{"compound": "Ru", "space_group": "P63/mmc", "system": "randomly placed Br atoms on Ru sites, 3.1 per 100 lattice sites", "method": "GGA-PBEsol", "typical d_NN(Br–Br) [Å]": 3.65, "typical interatomic distance from bromine to the closest ruthenium atom [Å]": 2.54, "typical d_NN(Ru–Ru) [Å]": 2.60}